Crystal  Symmetry  Theory  Result
YMn2Al2C  P4/mmm, tetragonal  r2SCAN  occupation n_4d per Y atom 2.2; mean energy of the filled yttrium 4d states measured from the Fermi level -2.34 eV; occupation n_3d per Mn atom 5.7; mean energy of the filled manganese 3d states measured from the Fermi level -2.66 eV; occupation n_3p per Al atom 2.4; mean energy of the filled aluminum 3p states measured from the Fermi level -2.80 eV
triclinic Ta$_2$VF$_{12}$  No. 2  r²SCAN+U+rVV10  occupation n_5d per Ta atom 2.0; centroid of the occupied Ta 5d PDOS (E$_{VBM}$ = 0) -7.78 eV; occupation n_3d per V atom 3.3; centroid of the occupied V 3d PDOS (E$_{VBM}$ = 0) -0.68 eV; occupation n_2p per F atom 5.5; centroid of the occupied F 2p PDOS (E$_{VBM}$ = 0) -6.37 eV
monoclinic CaNiGe  No. 12  r2SCAN  occupation n_3d per Ni atom 9.0; mean energy of the filled nickel 3d states measured from the Fermi level -2.14 eV; occupation n_4s per Ge atom 1.6; mean energy of the filled germanium 4s states measured from the Fermi level -8.83 eV; occupation n_4p per Ge atom 3.6; mean energy of the filled germanium 4p states measured from the Fermi level -2.83 eV
cubic Ca$_{16}$Si$_{17}$N$_{34}$  No. 216  r2SCAN  occupation n_3p per Si atom 1.1; mean energy of the filled silicon 3p states measured from the Fermi level -4.87 eV; occupation n_2p per N atom 4.6; mean energy of the filled nitrogen 2p states measured from the Fermi level -2.88 eV
triclinic C$_{13}$H$_{10}$N$_2$O$_4$  No. 2  r²SCAN+rVV10  occupation n_2p per C atom 2.8; centroid of the occupied C 2p PDOS (E$_{VBM}$ = 0) -4.29 eV; occupation n_1s per H atom 0.7; centroid of the occupied H 1s PDOS (E$_{VBM}$ = 0) -5.14 eV; occupation n_2p per O atom 4.4; centroid of the occupied O 2p PDOS (E$_{VBM}$ = 0) -3.28 eV
monoclinic YIn$_3$Br$_6$  No. 14  r²SCAN+rVV10  occupation n_4d per Y atom 1.7; occupation n_5s per In atom 1.9; centroid of the occupied In 5s PDOS (E$_{VBM}$ = 0) -2.23 eV; occupation n_5p per In atom 0.8; occupation n_4p per Br atom 5.4; centroid of the occupied Br 4p PDOS (E$_{VBM}$ = 0) -2.37 eV
hexagonal Gd$_2$Ni$_{12}$P$_7$  No. 174  r2SCAN  occupation n_3p per P atom 3.8; mean energy of the filled phosphorus 3p states measured from the Fermi level -5.33 eV
hexagonal Mg$_{14}$MnBi  No. 187  r2SCAN  occupation n_3d per Mn atom 5.6; mean energy of the filled manganese 3d states measured from the Fermi level -3.52 eV; occupation n_6s per Bi atom 2.0; mean energy of the filled bismuth 6s states measured from the Fermi level -11.50 eV; occupation n_6p per Bi atom 4.7; mean energy of the filled bismuth 6p states measured from the Fermi level -3.38 eV